{"compound": "bimolecular gas-phase exchange TiH2F2 + SiH4 → TiH3F + SiH3F", "method": "ωB97X-D3(BJ)", "length of the new titanium–hydrogen bond in the first reaction product [Å]": 1.69, "MBO of the newly formed Ti–H bond in product 1": 0.97, "Hirshfeld stockholder charge on the first product's titanium atom [e]": 0.62, "r_Si–F (new bond in product 2) [Å]": 1.61, "Mayer bond order of the second product's new silicon–fluorine bond": 1.06, "partial atomic charge of silicon in the second product (Hirshfeld method) [e]": 0.43}
{"compound": "bimolecular gas-phase exchange Ti(CH3)Cl3 + AlH(CH3)2 → TiH(CH3)Cl2 + Al(CH3)2Cl", "method": "ωB97X-D3(BJ)", "length of the new titanium–hydrogen bond in the first reaction product [Å]": 1.68, "MBO of the newly formed Ti–H bond in product 1": 0.97, "Hirshfeld stockholder charge on the first product's titanium atom [e]": 0.47, "r_Al–Cl (new bond in product 2) [Å]": 2.11, "Mayer bond order of the second product's new aluminum–chlorine bond": 1.14, "partial atomic charge of aluminum in the second product (Hirshfeld method) [e]": 0.58}
{"compound": "gas-phase metathesis reaction Ti(CH3CH(CH3)O)4 + Si2H6 ⟶ TiH(CH3CH(CH3)O)3 + CH3CH(CH3)OSiH2SiH3", "method": "ωB97X-D3(BJ)", "length of the new titanium–hydrogen bond in the first reaction product [Å]": 1.70, "MBO of the newly formed Ti–H bond in product 1": 0.95, "Hirshfeld stockholder charge on the first product's titanium atom [e]": 0.54, "r_Si–O (new bond in product 2) [Å]": 1.65, "Mayer bond order of the second product's new silicon–oxygen bond": 1.14, "Hirshfeld charge of the reaction-site Si atom in the second product [e]": 0.29}